Task: estimate the rev-vdW-DF2 result for atomic H adsorbed on Al/Ni-terminated NiAl(110) precovered with 8.5 CH3 per nm² (slab cell with a surface area of 0.94 nm²).
Answer: minimum adsorbate–surface H–Ni distance 1.65 Å

Q: What does rev-vdW-DF2 give for atomic H/Ni(111), clean surface (coverage of 1.20 × 10¹⁴ cm⁻²)?
A: The shortest H-Ni bond length between adsorbate and surface is 1.70 Å.

Task: estimate the RPBE result for H<sub>2</sub> on the bare (010) surface of orthorhombic NiSi (Pnma, b the shortest lattice parameter) (0.89 intact molecules per nm²) (remark: the thin slab distorts; the surface is metastable, as it has a lower form).
Answer: shortest H-Ni bond length between adsorbate and surface 1.75 Å